First-principles data

According to PBEsol, a (100) slab of BaIr2Sn2 (space group P4/nmm, no. 129) (9.1 Å film) has a mean density of states in a window of roughly ±0.2 eV centred on E_F of 0.601 states/eV per atom. According to r2SCAN, CaZn2Bi2 (space group P-3m1) has a mean density of states in a window of roughly ±0.2 eV centred on E_F of 0.043 states/eV per atom.